Relaxed structures from a DFT study of interstitial H in MgZn3Se4 (P-43m)

They can include metastable forms and reference structures, such as a clean host or a free molecule. Learned potentials proposed many of the starting structures, and made any amorphous part.

A periodic cell (HMg6Se24Zn18, charge +1), relaxed in r2SCAN with forces of up to 0.12 eV/Å left:
49
Lattice="-5.7376 -5.7376 5.7376 -5.7376 5.7376 5.7376 -5.7376 0 -11.4751" pbc="T T T"
Se -7.261 1.43 -7.175
Zn -8.461 -2.787 -5.883
Mg -5.706 0.004 -5.724
Zn -8.642 2.879 -5.71
Se -9.739 -4.476 -4.497
Se -7.196 -1.466 -4.274
Se -10.014 1.472 -4.273
H -10.421 -3.55 -3.558
Zn -8.595 0.023 -2.904
Zn -2.87 -0.012 -2.864
Zn -11.449 2.885 -2.889
Zn -5.72 2.849 -2.847
Zn -11.926 -2.478 -2.492
Se -7.207 -4.256 -1.465
Se -10 -1.471 -1.481
Se -4.271 -1.467 -1.466
Se -12.893 1.439 -1.526
Se -7.219 1.464 -1.475
Se -9.998 4.267 -1.467
Zn -8.617 -2.898 0.031
Mg -11.434 0.032 0.024
Mg -5.757 -0.011 -0.01
Zn -8.598 2.862 0.01
Se -12.89 -1.506 1.444
Se -10.005 -4.277 1.485
Se -7.231 -1.464 1.461
Se -1.484 -1.475 1.482
Se -9.991 1.482 1.487
Se -4.302 1.466 1.468
Se -7.21 4.272 1.473
Zn -2.916 -0.009 2.825
Zn -5.769 -2.858 2.857
Zn -14.208 -0.119 2.947
Zn -8.608 -0.006 2.879
Zn -11.461 2.866 2.873
Zn -5.758 2.865 2.868
Se -7.226 -4.249 4.264
Se -10.02 -1.46 4.273
Se -4.281 -1.471 4.26
Se -7.211 1.468 4.273
Zn -8.669 -2.906 5.718
Mg -11.484 0.003 5.747
Mg -5.73 0.015 5.728
Zn -8.614 2.863 5.73
Mg -5.834 5.679 5.67
Se -7.277 -1.433 7.16
Se -10.036 1.5 7.202
Zn -8.671 0.041 8.584
Se -10.006 -1.469 9.999

A periodic cell (HMg6Se24Zn18, charge -1), relaxed in r2SCAN with forces of up to 0.23 eV/Å left:
49
Lattice="-5.7376 -5.7376 5.7376 -5.7376 5.7376 5.7376 -5.7376 0 -11.4751" pbc="T T T"
Zn -8.6 -0.005 -8.577
Se -10.013 -1.479 -7.161
Se -7.281 1.468 -7.102
Zn -8.523 -2.83 -5.715
Mg -11.451 0.031 -5.698
Mg -5.702 0.042 -5.737
Zn -8.649 2.962 -5.701
Mg -11.631 -5.513 -5.517
H -12.735 -4.359 -4.411
Se -9.797 -4.268 -4.241
Se -7.139 -1.424 -4.243
Se -9.964 1.483 -4.232
Se -12.956 4.197 -4.206
Zn -11.94 -3.378 -3.379
Zn -2.86 0.013 -2.9
Zn -14.38 0.037 -2.762
Zn -8.615 -0.045 -2.794
Zn -11.444 2.849 -2.841
Se -10.041 -1.526 -1.537
Se -4.234 -1.445 -1.451
Se -7.179 1.485 -1.47
Se -9.969 4.293 -1.46
Se -7.135 -4.241 -1.42
Se -12.893 1.476 -1.42
Se -15.839 -1.348 -1.344
Zn -8.615 -2.781 -0.056
Mg -11.382 -0.039 -0.027
Mg -5.705 0.044 0.012
Zn -8.581 2.871 0.003
Se -9.968 -4.231 1.45
Se -12.886 -1.453 1.48
Se -7.188 -1.428 1.452
Se -9.977 1.478 1.477
Se -4.288 1.505 1.524
Se -7.189 4.277 1.469
Zn -5.727 -2.829 2.847
Zn -11.441 -2.86 2.867
Zn -14.231 0.001 2.916
Zn -8.585 0.001 2.883
Zn -11.44 2.88 2.88
Zn -5.712 2.939 2.931
Se -7.216 -4.225 4.175
Se -9.982 -1.469 4.278
Se -7.184 1.483 4.278
Zn -8.548 -2.896 5.783
Mg -11.429 0 5.759
Zn -8.587 2.857 5.756
Se -7.271 -1.345 7.218
Se -9.997 1.485 7.234

A periodic cell (HMg6Se24Zn18, atomic moments summing to 0.6 μB), relaxed in r2SCAN with forces of up to 0.11 eV/Å left:
49
Lattice="-5.7376 -5.7376 5.7376 -5.7376 5.7376 5.7376 -5.7376 0 -11.4751" pbc="T T T"
Se -7.204 -1.461 -9.99
Zn -8.607 0.008 -8.59
Se -10.046 4.308 -7.163
Se -7.247 1.462 -7.136
Zn -8.552 -2.823 -5.764
Mg -11.492 -5.657 -5.668
Mg -11.472 0.034 -5.736
Mg -5.713 0.017 -5.717
Zn -8.632 2.908 -5.708
Se -9.85 -4.288 -4.28
Se -7.183 -1.447 -4.257
Se -10.001 1.476 -4.251
H -12.402 -4.12 -4.13
Zn -11.57 -2.998 -2.99
Zn -8.631 -0.03 -2.851
Zn -2.859 -0.001 -2.86
Zn -11.464 2.879 -2.865
Zn -5.732 2.85 -2.853
Zn -14.378 0.028 -2.827
Se -10.073 -1.542 -1.538
Se -4.27 -1.456 -1.459
Se -12.921 1.477 -1.466
Se -7.218 1.456 -1.464
Se -9.996 4.281 -1.456
Se -7.18 -4.255 -1.442
Zn -8.629 -2.854 -0.024
Mg -11.449 -0.02 -0.025
Mg -5.731 0.018 0.014
Zn -8.6 2.866 0.009
Se -9.985 -4.258 1.481
Se -12.908 -1.473 1.472
Se -7.221 -1.454 1.455
Se -10.009 1.464 1.464
Se -4.261 1.488 1.487
Se -7.2 4.275 1.472
Zn -5.756 -2.85 2.867
Zn -14.268 -0.032 2.914
Zn -8.614 -0.001 2.874
Zn -11.464 2.866 2.871
Zn -5.732 2.883 2.883
Se -7.21 -4.248 4.269
Se -10.016 -1.462 4.279
Se -4.282 -1.46 4.282
Se -7.212 1.481 4.267
Zn -8.6 2.882 5.743
Zn -8.6 -2.852 5.752
Mg -11.459 0.011 5.762
Se -7.242 -1.393 7.205
Se -10.007 1.498 7.222

A periodic cell (HMg6Se24Zn18, charge +1), relaxed in r2SCAN with forces of up to 0.28 eV/Å left:
49
Lattice="-5.7376 -5.7376 5.7376 -5.7376 5.7376 5.7376 -5.7376 0 -11.4751" pbc="T T T"
Zn -8.612 -0.022 -8.574
Se -10.001 -1.487 -7.207
Se -7.188 1.463 -7.224
Zn -8.584 -2.859 -5.733
Mg -11.428 -0.009 -5.738
Mg -5.729 -0.003 -5.735
Zn -8.444 2.788 -5.614
Se -9.987 -4.273 -4.285
Se -12.915 -1.467 -4.273
Se -7.202 -1.46 -4.266
Se -9.989 1.476 -4.267
Zn -11.443 -2.869 -2.869
Zn -8.599 -0.01 -2.858
Zn -14.173 0.138 -2.94
Zn -11.436 2.906 -2.888
Zn -2.917 0.028 -2.846
Zn -5.729 2.851 -2.844
Se -7.195 -4.256 -1.461
Se -9.994 -1.476 -1.47
Se -4.28 -1.47 -1.478
Se -12.866 1.529 -1.452
Se -7.21 1.468 -1.459
Se -9.999 4.304 -1.495
Se -15.454 -1.263 -1.279
Zn -8.652 2.87 -0.054
Zn -8.602 -2.872 0.004
Mg -11.434 0.003 -0.001
Mg -5.744 -0.021 -0.015
Mg -0.081 0.055 0.044
Se -7.27 4.313 1.43
Se -10.014 -4.257 1.468
Se -7.207 -1.467 1.479
Se -1.487 -1.471 1.467
Se -12.881 -1.443 1.509
Se -9.99 1.481 1.473
Se -4.275 1.479 1.48
Zn -6.196 2.502 2.511
Zn -5.747 -2.867 2.876
Zn -14.314 0.021 2.872
Zn -8.653 -0.047 2.864
Zn -11.483 2.862 2.856
H -4.558 3.523 3.464
Se -7.232 -4.253 4.27
Se -10.025 -1.477 4.286
Se -7.269 1.421 4.322
Zn -8.606 -2.822 5.733
Mg -11.463 0.015 5.731
Zn -8.657 2.9 5.751
Se -10.007 1.469 7.225

A periodic cell (HMg6Se24Zn18, charge +1), relaxed in r2SCAN with forces of up to 0.26 eV/Å left:
49
Lattice="-5.7376 -5.7376 5.7376 -5.7376 5.7376 5.7376 -5.7376 0 -11.4751" pbc="T T T"
Se -7.264 1.462 -7.199
Mg -5.784 -0.009 -5.756
Zn -8.666 2.897 -5.774
Zn -8.642 -2.871 -5.736
Se -10.03 -4.299 -4.286
Se -7.233 -1.477 -4.27
Se -10.055 1.506 -4.304
Se -4.358 1.432 -4.206
Zn -11.619 -2.998 -2.996
Zn -8.573 0.097 -2.982
Zn -11.515 2.877 -2.865
Zn -5.757 -2.83 -2.841
Zn -2.904 -0.045 -2.825
Zn -5.795 2.895 -2.82
H -11.23 -0.398 -2.155
Se -10.186 -1.349 -1.642
Se -7.281 -4.241 -1.47
Se -12.978 1.459 -1.464
Se -4.302 -1.481 -1.426
Se -7.25 1.468 -1.449
Se -10.052 4.25 -1.445
Mg -5.765 0.006 0.003
Mg -0.056 -0.015 -0.007
Zn -8.635 2.874 0.017
Mg -11.572 0.064 0.149
Zn -8.349 -3.171 0.386
Se -13.008 -1.486 1.501
Se -1.506 -1.471 1.483
Se -7.215 -1.43 1.536
Se -10.029 1.492 1.514
Se -4.314 1.458 1.485
Se -7.246 4.277 1.473
Zn -5.74 -2.884 2.919
Zn -14.423 -0.032 2.893
Zn -8.663 0.015 2.932
Zn -2.916 -0.021 2.87
Zn -5.775 2.869 2.865
Se -7.256 -4.27 4.272
Se -10.059 -1.464 4.288
Se -4.296 -1.471 4.294
Se -7.237 1.482 4.277
Se -4.317 4.284 4.253
Zn -8.678 -2.898 5.733
Mg -11.518 0.009 5.745
Mg -5.782 0 5.73
Zn -8.627 2.854 5.764
Se -7.277 -1.473 7.171
Se -10.05 1.472 7.214
Zn -8.657 -0.007 8.6

A periodic cell (HMg6Se24Zn18, charge -1), relaxed in r2SCAN:
49
Lattice="-5.7376 -5.7376 5.7376 -5.7376 5.7376 5.7376 -5.7376 0 -11.4751" pbc="T T T"
Se -7.229 1.498 -7.216
Se -9.929 -1.55 -7.13
Mg -11.413 -0.036 -5.755
Mg -5.758 0.067 -5.718
Zn -8.619 2.867 -5.729
Zn -8.272 -3.163 -5.436
Se -10.039 1.506 -4.258
Se -10.079 -4.273 -4.189
Se -7.262 -1.273 -4.211
Zn -11.517 2.926 -2.92
Zn -5.746 2.862 -2.86
Zn -11.482 -2.792 -2.81
Zn -2.922 -0.035 -2.815
Zn -8.696 0.072 -2.765
Se -4.35 -1.54 -1.554
Se -12.956 1.459 -1.63
Se -7.316 -4.269 -1.396
Se -10.122 -1.347 -1.352
Se -7.197 1.498 -1.424
Se -10.072 4.242 -1.404
Zn -8.658 -2.768 0.028
Mg -5.693 -0.035 -0.036
Zn -8.56 2.911 0.033
Mg -11.657 0.229 0.186
H -12.77 1.577 1.265
Se -1.503 -1.414 1.434
Se -9.997 -4.238 1.486
Se -13 -1.497 1.526
Se -7.161 -1.461 1.488
Se -9.84 1.45 1.494
Se -4.278 1.464 1.475
Se -7.18 4.314 1.496
Zn -11.832 2.513 2.483
Zn -5.684 -2.835 2.908
Zn -14.417 -0.029 2.932
Zn -8.528 -0.023 2.922
Zn -2.923 -0.036 2.916
Zn -5.744 2.864 2.875
Se -7.224 -4.25 4.252
Se -10.013 -1.455 4.281
Se -7.168 1.475 4.316
Mg -5.751 -5.694 5.726
Zn -8.612 -2.876 5.745
Mg -11.489 0.04 5.727
Zn -8.644 2.937 5.68
Se -7.206 -1.464 7.183
Se -10.016 1.502 7.168
Zn -8.645 -0.008 8.529
Se -10.011 -1.445 10.004

A periodic cell (HMg6Se24Zn18, charge -1), relaxed in r2SCAN with forces of up to 0.14 eV/Å left:
49
Lattice="-5.7376 -5.7376 5.7376 -5.7376 5.7376 5.7376 -5.7376 0 -11.4751" pbc="T T T"
Se -7.239 -1.476 -9.948
Se -7.279 1.436 -7.204
Se -10.04 -1.479 -7.137
Zn -8.615 -2.871 -5.711
Mg -11.492 -0.003 -5.653
Mg -5.731 0.074 -5.68
Zn -8.664 2.829 -5.704
Se -10.036 -4.284 -4.261
Se -7.183 -1.486 -4.285
Se -9.992 1.427 -4.191
Zn -11.566 -2.915 -2.883
Zn -2.956 0.045 -2.888
Zn -11.483 2.839 -2.85
Zn -8.468 -0.125 -2.675
Se -10.181 -1.461 -1.505
Se -4.243 -1.494 -1.467
Se -12.99 1.457 -1.46
Se -7.21 1.627 -1.48
Se -10.069 4.284 -1.435
H -7.249 -1.282 -1.246
Zn -8.183 -2.389 -0.396
Mg -6.001 -0.186 -0.148
Mg -11.522 0.014 0.031
Zn -8.623 2.924 0.019
Se -9.937 -4.184 1.404
Se -4.403 1.355 1.406
Se -12.988 -1.475 1.461
Se -9.978 1.443 1.462
Se -7.235 4.277 1.524
Se -7.211 -1.472 1.69
Zn -11.417 -2.868 2.802
Zn -5.77 2.798 2.85
Zn -14.386 -0.042 2.883
Zn -2.97 -0.009 2.869
Zn -11.453 2.85 2.865
Zn -5.754 -2.916 2.98
Zn -8.636 0.011 2.97
Se -12.92 1.402 4.222
Se -7.248 -4.316 4.328
Se -10.051 -1.463 4.319
Se -7.217 1.468 4.346
Se -4.318 4.221 4.272
Zn -8.706 -2.94 5.761
Mg -11.517 -0.006 5.786
Zn -8.623 2.885 5.775
Mg -5.769 5.693 5.765
Se -7.29 -1.51 7.199
Se -10.036 1.47 7.247
Zn -8.647 -0.04 8.63

A periodic cell (HMg6Se24Zn18, charge +1), relaxed in r2SCAN with forces of up to 0.29 eV/Å left:
49
Lattice="-5.7376 -5.7376 5.7376 -5.7376 5.7376 5.7376 -5.7376 0 -11.4751" pbc="T T T"
Se -7.18 1.405 -7.292
Zn -8.995 2.487 -6.219
Zn -8.621 -2.879 -5.762
Mg -5.762 -0.014 -5.706
H -8.027 3.459 -4.535
Se -10.011 -4.286 -4.287
Se -7.225 -1.501 -4.283
Se -10.017 1.471 -4.288
Zn -11.464 -2.852 -2.922
Zn -5.752 -2.874 -2.867
Zn -8.591 -0.037 -2.896
Zn -2.884 -0.01 -2.875
Zn -11.528 2.897 -2.897
Zn -5.634 2.784 -2.707
Se -10.017 -1.48 -1.493
Se -4.293 -1.467 -1.488
Se -7.247 1.446 -1.463
Se -12.973 1.465 -1.51
Se -10.054 4.253 -1.465
Se -7.216 -4.218 -1.41
Mg -11.468 0.029 -0.096
Zn -8.631 -2.835 0.04
Mg -5.761 -0.021 -0.001
Mg -0.03 -0.004 -0.001
Zn -8.664 2.831 0.003
Se -7.269 4.257 1.431
Se -10.031 -4.264 1.475
Se -7.22 -1.464 1.487
Se -10.054 1.43 1.478
Se -4.282 1.452 1.452
Se -12.783 -1.291 1.748
Zn -2.902 -0.072 2.804
Zn -5.808 2.85 2.784
Zn -5.751 -2.876 2.867
Zn -8.611 -0.009 2.874
Zn -14.44 0.117 3.025
Se -7.217 1.472 4.25
Se -7.213 -4.283 4.253
Se -9.977 -1.455 4.329
Se -4.284 -1.476 4.265
Zn -8.59 -2.905 5.741
Mg -5.777 -0.021 5.716
Zn -8.646 2.85 5.692
Mg -11.503 -0.005 5.756
Se -7.213 -1.481 7.195
Se -10.029 1.477 7.191
Se -7.234 4.241 7.152
Zn -8.61 0.009 8.536
Se -10.076 -1.441 9.915

A periodic cell (HMg6Se24Zn18, charge +1), relaxed in r2SCAN:
49
Lattice="-5.7376 -5.7376 5.7376 -5.7376 5.7376 5.7376 -5.7376 0 -11.4751" pbc="T T T"
Se -7.273 1.412 -7.153
Zn -8.639 -2.838 -5.742
Mg -5.721 -0.034 -5.725
Zn -8.669 2.889 -5.729
Se -10.028 -4.293 -4.272
Se -7.219 -1.478 -4.252
Se -10.03 1.468 -4.255
Zn -11.932 -3.275 -3.244
Zn -2.874 0 -2.863
Zn -8.488 0.132 -2.922
Zn -11.503 2.866 -2.857
Zn -5.734 -2.872 -2.842
H -10.548 -2.05 -2.196
Se -7.231 -4.277 -1.479
Se -4.267 -1.469 -1.469
Se -12.987 1.483 -1.467
Se -7.15 1.523 -1.454
Se -10.019 4.237 -1.459
Se -9.783 -1.219 -1.245
Mg -5.715 0.001 0
Zn -8.599 2.868 0.011
Zn -8.507 -2.931 0.105
Mg -11.574 0.106 0.094
Se -10.017 -4.268 1.467
Se -12.972 -1.479 1.463
Se -1.486 -1.469 1.481
Se -7.177 -1.447 1.497
Se -9.991 1.485 1.495
Se -4.264 1.479 1.467
Se -7.219 4.277 1.471
Zn -5.758 2.863 2.847
Zn -5.753 -2.887 2.883
Zn -11.45 -2.833 2.85
Zn -14.371 -0.048 2.896
Zn -8.589 0.006 2.886
Zn -2.932 -0.044 2.872
Se -4.285 4.258 4.246
Se -7.223 -4.269 4.275
Se -4.309 -1.484 4.278
Se -10.015 -1.439 4.25
Se -7.206 1.481 4.274
Zn -8.65 -2.856 5.686
Mg -11.489 -0.001 5.738
Mg -5.74 0.009 5.727
Zn -8.611 2.868 5.738
Mg -5.76 5.696 5.706
Se -7.264 -1.436 7.177
Se -10.028 1.481 7.196
Zn -8.664 0.028 8.616

A periodic cell (HMg6Se24Zn18, charge -1), relaxed in r2SCAN with forces of up to 0.12 eV/Å left:
49
Lattice="-5.7376 -5.7376 5.7376 -5.7376 5.7376 5.7376 -5.7376 0 -11.4751" pbc="T T T"
Se -7.304 1.476 -7.217
Zn -8.58 -2.832 -5.767
Mg -5.762 0.038 -5.816
Zn -8.662 2.947 -5.785
Se -9.88 -4.259 -4.287
Se -7.192 -1.427 -4.312
Se -10.016 1.491 -4.324
Zn -11.66 -3.021 -3.106
Zn -2.919 -0.003 -3.007
Zn -8.649 -0.014 -2.906
Zn -11.494 2.859 -2.924
Se -10.067 -1.508 -1.586
Se -7.228 1.494 -1.56
Se -7.177 -4.253 -1.494
Se -4.282 -1.442 -1.535
Se -12.953 1.497 -1.49
Se -10.021 4.29 -1.534
Zn -8.631 -2.818 -0.096
Mg -11.461 -0.015 -0.082
Mg -5.757 0.051 -0.082
Zn -8.623 2.865 -0.07
Se -10.034 -4.235 1.365
Se -12.925 -1.461 1.414
Se -7.242 -1.409 1.37
Se -10.023 1.474 1.404
Se -7.224 4.274 1.377
Se -4.363 1.46 1.499
Zn -5.779 -2.819 2.747
Zn -11.425 -2.809 2.843
Zn -14.275 -0.006 2.842
Zn -8.688 -0.041 2.85
Zn -11.482 2.874 2.808
Zn -2.944 -0.036 2.858
Zn -5.764 2.954 2.87
Se -7.231 -4.272 4.039
Se -7.246 1.493 4.192
Se -9.938 -1.545 4.273
Se -4.341 -1.497 4.267
Mg -11.425 -0.046 5.636
Mg -5.782 0.052 5.686
Zn -8.63 2.863 5.68
Mg -5.942 -5.504 5.866
Zn -8.135 -3.316 6.131
H -7.013 -4.244 6.976
Se -10.05 1.494 7.14
Se -7.259 -1.29 7.228
Se -7.271 4.226 7.196
Zn -8.72 0.066 8.649
Se -10.134 -1.352 10.074

A periodic cell (HMg6Se24Zn18, charge -1), relaxed in r2SCAN:
49
Lattice="-5.7376 -5.7376 5.7376 -5.7376 5.7376 5.7376 -5.7376 0 -11.4751" pbc="T T T"
Zn -8.501 -0.016 -8.561
Se -9.983 -1.453 -7.202
Se -7.14 1.482 -7.164
Mg -5.648 -0.041 -5.771
Zn -8.61 2.927 -5.781
Zn -8.587 -2.879 -5.738
Se -9.988 -4.273 -4.266
Se -7.185 -1.464 -4.298
Se -9.993 1.496 -4.312
Se -12.879 4.276 -4.255
Se -12.895 -1.429 -4.248
Zn -11.451 -2.868 -2.868
Zn -8.622 -0.01 -2.945
Zn -5.729 -2.794 -2.812
Zn -14.36 -0.027 -2.828
Zn -2.945 0.07 -2.76
Zn -11.382 2.918 -2.837
Se -7.19 1.454 -1.632
Se -7.208 -4.247 -1.478
Se -9.985 -1.447 -1.47
Se -12.929 1.492 -1.496
Se -9.899 4.186 -1.393
Se -4.363 -1.359 -1.347
Zn -8.593 -2.874 0.008
Mg -17.148 -0.028 -0.033
Mg -11.461 0.046 -0.017
Mg -5.893 0.225 0.185
Zn -8.152 2.471 0.398
H -6.985 1.55 1.311
Se -12.946 -1.415 1.432
Se -10.012 -4.24 1.473
Se -7.238 -1.502 1.522
Se -4.092 1.459 1.504
Se -7.242 4.462 1.54
Se -10.054 1.455 1.56
Zn -5.979 2.619 2.584
Zn -11.483 -2.819 2.815
Zn -5.725 -2.874 2.877
Zn -14.383 -0.045 2.917
Zn -8.651 -0.042 2.934
Se -4.31 4.206 4.193
Se -7.176 -4.238 4.314
Se -10.047 -1.503 4.336
Se -7.28 1.471 4.328
Mg -5.726 0.035 5.723
Zn -8.543 -2.833 5.775
Mg -11.478 0.056 5.757
Zn -8.629 2.958 5.76
Se -9.977 1.497 7.222

A periodic cell (HMg6Se24Zn18, charge +1), relaxed in r2SCAN with forces of up to 0.29 eV/Å left:
49
Lattice="-5.7376 -5.7376 5.7376 -5.7376 5.7376 5.7376 -5.7376 0 -11.4751" pbc="T T T"
Se -7.284 1.431 -7.18
Zn -8.525 -2.786 -5.858
Mg -5.741 0.001 -5.722
Zn -8.679 2.863 -5.713
Se -9.778 -4.517 -4.503
Se -7.235 -1.465 -4.27
Se -10.051 1.468 -4.266
H -10.578 -3.693 -3.551
Zn -5.757 -2.869 -2.866
Zn -8.633 0.022 -2.895
Zn -2.895 -0.027 -2.866
Zn -11.497 2.873 -2.88
Zn -5.744 2.838 -2.849
Zn -11.945 -2.453 -2.482
Se -7.241 -4.265 -1.478
Se -10.023 -1.462 -1.461
Se -4.304 -1.469 -1.466
Se -12.944 1.44 -1.506
Se -7.248 1.464 -1.474
Se -10.037 4.259 -1.465
Zn -8.642 -2.914 0.03
Mg -11.471 0.038 0.033
Mg -5.786 -0.012 -0.013
Zn -8.626 2.863 0.009
Se -12.914 -1.524 1.435
Se -10.03 -4.289 1.487
Se -7.257 -1.469 1.455
Se -1.511 -1.481 1.476
Se -10.02 1.485 1.489
Se -4.323 1.46 1.454
Se -7.231 4.27 1.464
Zn -2.936 -0.007 2.818
Zn -5.79 -2.856 2.851
Zn -14.236 -0.145 2.938
Zn -8.636 -0.012 2.873
Zn -5.781 2.855 2.852
Se -4.291 4.252 4.243
Se -7.249 -4.254 4.254
Se -10.045 -1.465 4.27
Se -4.31 -1.462 4.255
Se -7.24 1.47 4.262
Mg -5.859 5.653 5.646
Zn -8.685 -2.907 5.714
Mg -11.512 0.004 5.735
Mg -5.758 0.025 5.718
Zn -8.642 2.862 5.722
Se -7.301 -1.419 7.154
Se -10.066 1.498 7.192
Zn -8.699 0.045 8.58

A periodic cell (HMg12Se48Zn36, charge +1), relaxed in r2SCAN:
97
Lattice="5.7376 11.4751 5.7376 5.7376 5.7376 -11.4751 -5.7376 11.4751 -5.7376" pbc="T T T"
H 1.091 19.409 -15.029
Se 1.469 15.735 -12.958
Se 4.261 24.416 -12.948
Zn 2.885 14.345 -11.487
Mg 0.027 17.207 -11.466
Zn 2.861 20.05 -11.455
Se 4.208 10.055 -10.054
Se 1.462 12.963 -10.041
Se 4.271 15.748 -10.018
Se -1.469 15.75 -10.023
Se 1.463 18.679 -9.995
Se 4.261 21.478 -10.027
Zn 2.814 11.531 -8.608
Zn 0.028 14.373 -8.642
Zn 5.728 14.357 -8.61
Zn 2.88 17.206 -8.609
Zn 5.726 20.08 -8.619
Zn 2.87 22.94 -8.615
Zn 5.732 25.797 -8.615
Zn 5.28 8.999 -8.221
Se -1.406 12.923 -7.269
Se 4.209 7.166 -7.165
Se 1.471 10.002 -7.219
Se 7.204 10.015 -7.208
Se 4.271 12.94 -7.213
Se 1.476 15.746 -7.21
Se 7.208 15.746 -7.214
Se 4.272 18.68 -7.217
Se 1.471 21.482 -7.212
Se 7.194 21.489 -7.225
Se 4.267 24.412 -7.214
Zn -2.714 14.423 -5.883
Mg 11.391 17.152 -5.81
Zn 2.871 20.075 -5.752
Zn 8.551 20.062 -5.766
Zn 2.822 8.62 -5.687
Mg 0.024 11.472 -5.743
Mg 5.745 11.512 -5.702
Zn 2.874 14.343 -5.744
Zn 8.597 14.344 -5.746
Mg 0.017 17.222 -5.74
Mg 5.729 17.206 -5.746
Mg 5.73 22.948 -5.748
Zn 2.873 25.813 -5.749
Se -3.992 12.737 -4.488
Se 1.463 7.186 -4.26
Se -1.41 9.949 -4.292
Se 4.271 10.009 -4.27
Se 1.474 12.944 -4.275
Se 7.216 12.959 -4.257
Se 4.268 15.74 -4.273
Se 9.999 15.74 -4.26
Se -1.46 15.751 -4.268
Se 1.476 18.685 -4.271
Se 7.188 18.682 -4.274
Se 4.27 21.475 -4.282
Zn 2.887 5.744 -2.877
Zn 5.731 8.607 -2.858
Zn 2.866 11.477 -2.869
Zn 0.017 14.338 -2.877
Zn 5.722 14.341 -2.864
Zn 2.864 17.203 -2.878
Zn 8.553 17.187 -2.898
Zn 0 20.071 -2.879
Zn 5.718 20.08 -2.87
Zn 2.872 22.94 -2.895
Zn 0.029 8.575 -2.844
Zn -2.722 11.34 -2.796
Se 1.476 4.267 -1.485
Se -1.468 7.195 -1.471
Se 4.27 7.205 -1.464
Se 1.475 10.008 -1.468
Se -1.462 12.95 -1.468
Se 4.267 12.938 -1.469
Se 1.466 15.741 -1.474
Se 7.195 15.738 -1.464
Se 4.266 18.671 -1.478
Se 1.481 21.476 -1.476
Mg 0.029 5.754 -0.012
Zn 2.884 8.622 -0.002
Mg 0.014 11.479 0.004
Mg 5.744 11.474 -0.004
Zn 2.866 14.339 -0.011
Mg 0 17.211 -0.009
Mg 5.729 17.208 -0.004
Zn 2.87 20.058 -0.01
Se 1.465 7.23 1.46
Se 4.276 10.013 1.473
Se 7.213 12.945 1.462
Se 1.469 12.952 1.464
Se 4.267 15.738 1.461
Se 1.469 18.678 1.462
Zn 2.864 5.772 2.83
Zn 5.739 14.34 2.846
Zn 2.86 11.477 2.854
Zn 2.873 17.205 2.855
Se 4.256 12.965 4.257

A periodic cell (HMg12Se48Zn36, charge -1), relaxed in r2SCAN:
97
Lattice="5.7376 11.4751 5.7376 5.7376 5.7376 -11.4751 -5.7376 11.4751 -5.7376" pbc="T T T"
Se 4.251 12.936 -12.932
Se 1.464 15.745 -12.934
Se 4.28 18.703 -12.9
Se 4.249 24.414 -12.937
Zn 2.889 8.581 -11.45
Mg 5.745 11.49 -11.463
Zn 2.857 14.34 -11.467
Mg 0.004 17.217 -11.456
Mg 5.728 17.21 -11.459
Zn 2.806 20.159 -11.522
Mg 5.717 22.963 -11.458
Mg -0.018 11.466 -11.446
Mg 5.562 5.951 -11.259
H 4.415 7.078 -10.143
Se 4.198 10.106 -10.024
Se 1.447 12.961 -9.998
Se 7.202 12.951 -9.986
Se -1.483 15.746 -10.005
Se 4.253 15.746 -9.992
Se 1.467 18.7 -10.002
Se 7.175 18.696 -10.004
Se 4.242 21.494 -10.002
Se 7.198 24.42 -9.992
Zn 5.269 8.081 -9.123
Zn 2.844 11.518 -8.564
Zn 5.724 14.342 -8.594
Zn -0.018 14.357 -8.605
Zn 2.854 17.229 -8.602
Zn 8.581 17.212 -8.627
Zn 5.71 20.1 -8.603
Zn 8.574 22.939 -8.585
Zn 2.852 22.961 -8.602
Zn 5.726 25.793 -8.582
Zn 8.55 11.429 -8.539
Se 7.125 9.928 -7.293
Se 1.448 10.015 -7.193
Se -1.462 12.944 -7.219
Se 4.264 12.959 -7.17
Se 7.195 15.749 -7.193
Se 1.454 15.761 -7.194
Se 4.25 18.694 -7.19
Se 1.45 21.487 -7.198
Se 7.175 21.476 -7.189
Se 4.25 24.408 -7.174
Se 4.191 7.168 -7.112
Mg 5.771 11.42 -5.782
Zn 2.837 8.629 -5.701
Mg -0.017 11.483 -5.723
Zn 8.584 14.312 -5.724
Zn -2.803 14.388 -5.749
Zn 2.85 14.355 -5.719
Mg 5.722 17.219 -5.727
Mg 0.011 17.253 -5.715
Zn 2.853 20.101 -5.717
Se 1.444 7.201 -4.251
Se -1.462 9.989 -4.263
Se 4.259 10.024 -4.259
Se -4.064 12.939 -4.275
Se 7.162 12.925 -4.262
Se 1.451 12.952 -4.255
Se -1.447 15.789 -4.252
Se 4.249 15.756 -4.251
Se 9.965 15.655 -4.229
Se 1.456 18.724 -4.231
Se 7.163 18.689 -4.245
Se 4.228 21.505 -4.23
Zn 2.857 5.734 -2.866
Zn -0.023 8.59 -2.856
Zn 5.721 8.607 -2.871
Zn 2.85 11.472 -2.862
Zn 5.711 14.332 -2.856
Zn -0.022 14.354 -2.856
Zn 2.857 17.233 -2.854
Zn 8.597 17.198 -2.867
Zn 5.704 20.089 -2.857
Zn -2.809 11.462 -2.824
Zn -0.013 20.126 -2.804
Zn 2.795 22.942 -2.807
Se 1.461 4.271 -1.466
Se 4.259 7.207 -1.465
Se 1.451 10 -1.46
Se 4.238 12.943 -1.452
Se 7.161 15.733 -1.455
Se 1.454 15.763 -1.458
Se 4.227 18.718 -1.443
Se 1.345 21.582 -1.362
Zn 2.856 8.599 0.008
Mg 5.72 11.479 0.009
Zn 8.581 14.346 0.004
Zn 2.844 14.357 0.009
Mg 5.711 17.234 -0.005
Zn 2.796 20.137 0
Se 4.256 10.004 1.47
Se 7.192 12.945 1.472
Se 4.245 15.769 1.463
Zn 5.723 14.363 2.842
Se 4.231 12.974 4.177
